Simulation summary

TiCu5 (space group F-43m), under uniaxial strain of +0.5% in the [110] direction / r²SCAN / crystallographic density Dx: 8.082 g/cm³ / average distance from each atom to its closest neighbor: 2.496 angstrom / distance from titanium to the closest atom in its first coordination shell: 2.772 angstrom / longest Ti bond length in the first coordination shell: 2.907 angstrom / mean lateral strain ε_lat: -0.147 %
TiCo2NiSi5 (space group P3m1), under uniaxial strain of +0.8% in the [11-20] direction / PBEsol / volume: 13 Å3/atom
LaLuSi2 (space group Amm2) / HSE06 / electronic density of states near the Fermi level (within about 0.2 eV): 0.538 states/eV per atom / average vF: 4.085 10⁵ m/s / G_VRH: 55.42 GPa / isotropic Young's modulus in the Voigt–Reuss–Hill (VRH) scheme: 136.2 GPa / polycrystalline Poisson's ratio ν (Hill average): 0.229 / aggregate compressional wave velocity VP: 4.865 km/s
FeCu3Ni3 (space group R3m) / PBEsol / electronic density of states near the Fermi level (within about 0.2 eV): 0.931 states/eV per atom / spin polarisation in the vicinity of the Fermi level: -55.60 % / largest on-site spin moment: 2.424 μB
TiAuAl (space group P63/mmc), +1.5% biaxial strain in the (10-10) plane, other dimensions held / r²SCAN / average distance from each atom to its closest neighbor: 2.680 angstrom / distance from aluminum to the closest atom in its first coordination shell: 2.559 angstrom / longest Al bond length in the first coordination shell: 2.965 angstrom
TaRh2Al (space group P4/mmm) / PBEsol / volume: 14 Å3/atom
MoCo5 (space group Cmmm) / LDA / magnetization M: 0.5 μ_B/atom
Re3Pd5 (space group Cmmm) / PBEsol / electronic density of states near the Fermi level (within about 0.4 eV): 1.156 states/eV per atom